Computed values

C-site Si near the boundary between SiO₂ and polar-face 4H-SiC, distance 0.4 Å into the 4H-SiC layer from interface 2, 4H-SiC C-face (0001̄) / SiO₂, site with 4 bonds to Si by HISS (remark: one site in one model; the same calculation in HSE06 missed its lab check) => thermodynamic transition level ε(+1/0) relative to the 4H-SiC valence band maximum 0.48 eV